La3GaBr3 (Pm-3m) (r2SCAN structure) was studied in r²SCAN + Boltzmann transport with a constant mean free path (remark: not checked against measurements; without dispersion, so weakly bound layers or chains may lie too far apart), where its relative resistivity change in a transverse magnetic field (orbital effect, averaged over three axes, B times mean free path of 100 T nm) equals 1.3 %, its relative resistivity change in a transverse magnetic field (orbital effect, averaged over three axes, B times mean free path of 1000 T nm) equals 45 %, its longitudinal orbital magnetoresistance Δρ/ρ at Bℓ = 100 T nm, averaged over three axes equals 0.35 % and its longitudinal orbital magnetoresistance Δρ/ρ at Bℓ = 1000 T nm, averaged over three axes equals 3.9 %. Within LAK + Boltzmann transport with a constant mean free path, Y4Co3Ga16 (P4/mmm) (r2SCAN structure) (remark: not checked against measurements) is found to have a relative resistivity change in a transverse magnetic field (orbital effect, averaged over three axes, B times mean free path of 100 T nm) of 2.2 %, a relative resistivity change in a transverse magnetic field (orbital effect, averaged over three axes, B times mean free path of 1000 T nm) of 73 %, a longitudinal orbital magnetoresistance Δρ/ρ at Bℓ = 100 T nm, averaged over three axes of 1.6 % and a longitudinal orbital magnetoresistance Δρ/ρ at Bℓ = 1000 T nm, averaged over three axes of 34 %. tetragonal pentatungsten trisilicide (relaxed using the r2SCAN functional) was studied in r²SCAN + Boltzmann transport with a constant mean free path (remark: not checked against measurements), where its relative resistivity change in a transverse magnetic field (orbital effect, averaged over three axes, B times mean free path of 100 T nm) equals 2.1 %, its relative resistivity change in a transverse magnetic field (orbital effect, averaged over three axes, B times mean free path of 1000 T nm) equals 53 %, its longitudinal orbital magnetoresistance Δρ/ρ at Bℓ = 100 T nm, averaged over three axes equals 0.73 % and its longitudinal orbital magnetoresistance Δρ/ρ at Bℓ = 1000 T nm, averaged over three axes equals 12 %. Cu₄RbS₃ (No. 123) (relaxed using the r2SCAN functional) was studied in PBEsol + Boltzmann transport with a constant mean free path (remark: not checked against measurements), where its relative resistivity change in a transverse magnetic field (orbital effect, averaged over three axes, B times mean free path of 100 T nm) equals 0.77 %, its relative resistivity change in a transverse magnetic field (orbital effect, averaged over three axes, B times mean free path of 1000 T nm) equals 29 %, its longitudinal orbital magnetoresistance Δρ/ρ at Bℓ = 100 T nm, averaged over three axes equals 0.20 % and its longitudinal orbital magnetoresistance Δρ/ρ at Bℓ = 1000 T nm, averaged over three axes equals 3.2 %. Within PBEsol + Boltzmann transport with a constant mean free path, CaPb3 (Pm-3m) (r2SCAN structure) (remark: not checked against measurements; the lattice has imaginary phonons at 295 K in one or more functionals) is found to have a relative resistivity change in a transverse magnetic field (orbital effect, averaged over three axes, B times mean free path of 100 T nm) of 6.9 %, a relative resistivity change in a transverse magnetic field (orbital effect, averaged over three axes, B times mean free path of 1000 T nm) of 140 %, a longitudinal orbital magnetoresistance Δρ/ρ at Bℓ = 100 T nm, averaged over three axes of 2.4 % and a longitudinal orbital magnetoresistance Δρ/ρ at Bℓ = 1000 T nm, averaged over three axes of 21 %. Al₂Ba (No. 227) (relaxed using the r2SCAN functional) was studied in r²SCAN with spin–orbit coupling + Boltzmann transport with a constant mean free path (remark: not checked against measurements), where its relative resistivity change in a transverse magnetic field (orbital effect, averaged over three axes, B times mean free path of 100 T nm) equals 1.2 %, its relative resistivity change in a transverse magnetic field (orbital effect, averaged over three axes, B times mean free path of 1000 T nm) equals 41 %, its longitudinal orbital magnetoresistance Δρ/ρ at Bℓ = 100 T nm, averaged over three axes equals 0.45 % and its longitudinal orbital magnetoresistance Δρ/ρ at Bℓ = 1000 T nm, averaged over three axes equals 7.5 %. Within r²SCAN + Boltzmann transport with a constant mean free path, Ta2Se (P4/nmm) (r2SCAN structure) (remark: not checked against measurements; without dispersion, so weakly bound layers or chains may lie too far apart) is found to have a relative resistivity change in a transverse magnetic field (orbital effect, averaged over three axes, B times mean free path of 100 T nm) of 2.5 %, a relative resistivity change in a transverse magnetic field (orbital effect, averaged over three axes, B times mean free path of 1000 T nm) of 76 %, a longitudinal orbital magnetoresistance Δρ/ρ at Bℓ = 100 T nm, averaged over three axes of 0.76 % and a longitudinal orbital magnetoresistance Δρ/ρ at Bℓ = 1000 T nm, averaged over three axes of 19 %. elemental mercury (No. 191) (relaxed using the r2SCAN functional) was studied in PBEsol + Boltzmann transport with a constant mean free path (remark: not checked against measurements; the lattice has imaginary phonons at 295 K in one or more functionals), where its relative resistivity change in a transverse magnetic field (orbital effect, averaged over three axes, B times mean free path of 100 T nm) equals 1.1 %, its relative resistivity change in a transverse magnetic field (orbital effect, averaged over three axes, B times mean free path of 1000 T nm) equals 44 %, its longitudinal orbital magnetoresistance Δρ/ρ at Bℓ = 100 T nm, averaged over three axes equals 0.26 % and its longitudinal orbital magnetoresistance Δρ/ρ at Bℓ = 1000 T nm, averaged over three axes equals 6.0 %. HfAu (P4/nmm) (r2SCAN structure) was studied in LAK + Boltzmann transport with a constant mean free path (remark: not checked against measurements), where its relative resistivity change in a transverse magnetic field (orbital effect, averaged over three axes, B times mean free path of 100 T nm) equals 0.38 %, its relative resistivity change in a transverse magnetic field (orbital effect, averaged over three axes, B times mean free path of 1000 T nm) equals 15 %, its longitudinal orbital magnetoresistance Δρ/ρ at Bℓ = 100 T nm, averaged over three axes equals 0.22 % and its longitudinal orbital magnetoresistance Δρ/ρ at Bℓ = 1000 T nm, averaged over three axes equals 5.4 %. BHfRh₃ (No. 221) (relaxed using the r2SCAN functional) was studied in LAK + Boltzmann transport with a constant mean free path (remark: not checked against measurements; its Fermi surface is small, so slight doping could change this greatly; it has a gap, or nearly one, in some functional, so may be no metal), where its relative resistivity change in a transverse magnetic field (orbital effect, averaged over three axes, B times mean free path of 100 T nm) equals 5.7 %, its relative resistivity change in a transverse magnetic field (orbital effect, averaged over three axes, B times mean free path of 1000 T nm) equals 180 %, its longitudinal orbital magnetoresistance Δρ/ρ at Bℓ = 100 T nm, averaged over three axes equals 0.11 % and its longitudinal orbital magnetoresistance Δρ/ρ at Bℓ = 1000 T nm, averaged over three axes equals 1.3 %. L12 YPd3 (Pm-3m) (r2SCAN structure) was studied in r²SCAN + Boltzmann transport with a constant mean free path (remark: not checked against measurements), where its relative resistivity change in a transverse magnetic field (orbital effect, averaged over three axes, B times mean free path of 100 T nm) equals 0.24 %, its relative resistivity change in a transverse magnetic field (orbital effect, averaged over three axes, B times mean free path of 1000 T nm) equals 14 %, its longitudinal orbital magnetoresistance Δρ/ρ at Bℓ = 100 T nm, averaged over three axes equals 0.19 % and its longitudinal orbital magnetoresistance Δρ/ρ at Bℓ = 1000 T nm, averaged over three axes equals 10 %. Within r²SCAN + Boltzmann transport with a constant mean free path, hcp calcium metal (relaxed using the r2SCAN functional) (remark: not checked against measurements) is found to have a relative resistivity change in a transverse magnetic field (orbital effect, averaged over three axes, B times mean free path of 100 T nm) of 3.3 %, a relative resistivity change in a transverse magnetic field (orbital effect, averaged over three axes, B times mean free path of 1000 T nm) of 80 %, a longitudinal orbital magnetoresistance Δρ/ρ at Bℓ = 100 T nm, averaged over three axes of 1.6 % and a longitudinal orbital magnetoresistance Δρ/ρ at Bℓ = 1000 T nm, averaged over three axes of 35 %. Within r²SCAN with spin–orbit coupling + Boltzmann transport with a constant mean free path, Ni₂SnZr₂ (No. 136) (relaxed using the r2SCAN functional) (remark: not checked against measurements) is found to have a relative resistivity change in a transverse magnetic field (orbital effect, averaged over three axes, B times mean free path of 100 T nm) of 3.4 %, a relative resistivity change in a transverse magnetic field (orbital effect, averaged over three axes, B times mean free path of 1000 T nm) of 88 %, a longitudinal orbital magnetoresistance Δρ/ρ at Bℓ = 100 T nm, averaged over three axes of 0.94 % and a longitudinal orbital magnetoresistance Δρ/ρ at Bℓ = 1000 T nm, averaged over three axes of 15 %. Chevrel-phase Mo₃Se₄ (relaxed using the r2SCAN functional) was studied in r²SCAN with spin–orbit coupling + Boltzmann transport with a constant mean free path (remark: not checked against measurements), where its relative resistivity change in a transverse magnetic field (orbital effect, averaged over three axes, B times mean free path of 100 T nm) equals 3.7 %, its relative resistivity change in a transverse magnetic field (orbital effect, averaged over three axes, B times mean free path of 1000 T nm) equals 110 %, its longitudinal orbital magnetoresistance Δρ/ρ at Bℓ = 100 T nm, averaged over three axes equals 2.0 % and its longitudinal orbital magnetoresistance Δρ/ρ at Bℓ = 1000 T nm, averaged over three axes equals 42 %. CuSb₃Ti₅ (No. 193) (relaxed using the r2SCAN functional) was studied in r²SCAN + Boltzmann transport with a constant mean free path (remark: not checked against measurements), where its relative resistivity change in a transverse magnetic field (orbital effect, averaged over three axes, B times mean free path of 100 T nm) equals 3.1 %, its relative resistivity change in a transverse magnetic field (orbital effect, averaged over three axes, B times mean free path of 1000 T nm) equals 63 %, its longitudinal orbital magnetoresistance Δρ/ρ at Bℓ = 100 T nm, averaged over three axes equals 1.3 % and its longitudinal orbital magnetoresistance Δρ/ρ at Bℓ = 1000 T nm, averaged over three axes equals 21 %. L12 Ag₃Mg (relaxed using the r2SCAN functional) was studied in r²SCAN + Boltzmann transport with a constant mean free path (remark: not checked against measurements), where its relative resistivity change in a transverse magnetic field (orbital effect, averaged over three axes, B times mean free path of 100 T nm) equals 2.5 %, its relative resistivity change in a transverse magnetic field (orbital effect, averaged over three axes, B times mean free path of 1000 T nm) equals 40 %, its longitudinal orbital magnetoresistance Δρ/ρ at Bℓ = 100 T nm, averaged over three axes equals 1.1 % and its longitudinal orbital magnetoresistance Δρ/ρ at Bℓ = 1000 T nm, averaged over three axes equals 14 %. B82-Zr2Al (P63/mmc) (r2SCAN structure) was studied in LAK + Boltzmann transport with a constant mean free path (remark: not checked against measurements), where its relative resistivity change in a transverse magnetic field (orbital effect, averaged over three axes, B times mean free path of 100 T nm) equals 0.85 %, its relative resistivity change in a transverse magnetic field (orbital effect, averaged over three axes, B times mean free path of 1000 T nm) equals 31 %, its longitudinal orbital magnetoresistance Δρ/ρ at Bℓ = 100 T nm, averaged over three axes equals 0.25 % and its longitudinal orbital magnetoresistance Δρ/ρ at Bℓ = 1000 T nm, averaged over three axes equals 8.2 %. ZrBi (Cmcm) (r2SCAN structure, axes a < b < c) was studied in r²SCAN with spin–orbit coupling + Boltzmann transport with a constant mean free path (remark: not checked against measurements), where its relative resistivity change in a transverse magnetic field (orbital effect, averaged over three axes, B times mean free path of 100 T nm) equals 2.8 %, its relative resistivity change in a transverse magnetic field (orbital effect, averaged over three axes, B times mean free path of 1000 T nm) equals 84 %, its longitudinal orbital magnetoresistance Δρ/ρ at Bℓ = 100 T nm, averaged over three axes equals 0.44 % and its longitudinal orbital magnetoresistance Δρ/ρ at Bℓ = 1000 T nm, averaged over three axes equals 8.1 %. Ag₂Na (No. 227) (relaxed using the r2SCAN functional) was studied in r²SCAN with spin–orbit coupling + Boltzmann transport with a constant mean free path (remark: not checked against measurements), where its relative resistivity change in a transverse magnetic field (orbital effect, averaged over three axes, B times mean free path of 100 T nm) equals 1.1 %, its relative resistivity change in a transverse magnetic field (orbital effect, averaged over three axes, B times mean free path of 1000 T nm) equals 36 %, its longitudinal orbital magnetoresistance Δρ/ρ at Bℓ = 100 T nm, averaged over three axes equals 0.41 % and its longitudinal orbital magnetoresistance Δρ/ρ at Bℓ = 1000 T nm, averaged over three axes equals 22 %. BaIn₄Ir (No. 51) (r2SCAN-relaxed structure, b < c < a) was studied in HSE06 + Boltzmann transport with a constant mean free path (remark: not checked against measurements), where its relative resistivity change in a transverse magnetic field (orbital effect, averaged over three axes, B times mean free path of 100 T nm) equals 2.1 %, its relative resistivity change in a transverse magnetic field (orbital effect, averaged over three axes, B times mean free path of 1000 T nm) equals 61 %, its longitudinal orbital magnetoresistance Δρ/ρ at Bℓ = 100 T nm, averaged over three axes equals 0.52 % and its longitudinal orbital magnetoresistance Δρ/ρ at Bℓ = 1000 T nm, averaged over three axes equals 9.9 %. Within r²SCAN with spin–orbit coupling + Boltzmann transport with a constant mean free path, zirconium tin carbide MAX phase (No. 194) (relaxed using the r2SCAN functional) (remark: not checked against measurements) is found to have a relative resistivity change in a transverse magnetic field (orbital effect, averaged over three axes, B times mean free path of 100 T nm) of 1.9 %, a relative resistivity change in a transverse magnetic field (orbital effect, averaged over three axes, B times mean free path of 1000 T nm) of 46 %, a longitudinal orbital magnetoresistance Δρ/ρ at Bℓ = 100 T nm, averaged over three axes of 0.29 % and a longitudinal orbital magnetoresistance Δρ/ρ at Bℓ = 1000 T nm, averaged over three axes of 6.2 %. B₃Os₂ (No. 194) (relaxed using the r2SCAN functional) was studied in r²SCAN + Boltzmann transport with a constant mean free path (remark: not checked against measurements), where its relative resistivity change in a transverse magnetic field (orbital effect, averaged over three axes, B times mean free path of 100 T nm) equals 0.41 %, its relative resistivity change in a transverse magnetic field (orbital effect, averaged over three axes, B times mean free path of 1000 T nm) equals 17 %, its longitudinal orbital magnetoresistance Δρ/ρ at Bℓ = 100 T nm, averaged over three axes equals 0.13 % and its longitudinal orbital magnetoresistance Δρ/ρ at Bℓ = 1000 T nm, averaged over three axes equals 3.6 %. PbTaS2 (P63/mmc) (r2SCAN structure) was studied in r²SCAN + Boltzmann transport with a constant mean free path (remark: not checked against measurements), where its relative resistivity change in a transverse magnetic field (orbital effect, averaged over three axes, B times mean free path of 100 T nm) equals 1.0 %, its relative resistivity change in a transverse magnetic field (orbital effect, averaged over three axes, B times mean free path of 1000 T nm) equals 20 %, its longitudinal orbital magnetoresistance Δρ/ρ at Bℓ = 100 T nm, averaged over three axes equals 0.49 % and its longitudinal orbital magnetoresistance Δρ/ρ at Bℓ = 1000 T nm, averaged over three axes equals 5.6 %. Within r²SCAN + Boltzmann transport with a constant mean free path, CsCu4S3 (P4/mmm) (r2SCAN structure) (remark: not checked against measurements) is found to have a relative resistivity change in a transverse magnetic field (orbital effect, averaged over three axes, B times mean free path of 100 T nm) of 1.4 %, a relative resistivity change in a transverse magnetic field (orbital effect, averaged over three axes, B times mean free path of 1000 T nm) of 45 %, a longitudinal orbital magnetoresistance Δρ/ρ at Bℓ = 100 T nm, averaged over three axes of 0.42 % and a longitudinal orbital magnetoresistance Δρ/ρ at Bℓ = 1000 T nm, averaged over three axes of 7.1 %.